First-principles data

We ran r2SCAN on Bi on Si's site in Ti5Si3 (P63/mcm) and found that its magnetic moment of Bi is 0 μB, its relaxation volume is 12.7 Å³, its shortest Bi-Ti distance is 2.68 Å and its shortest Bi-Si distance is 3.08 Å.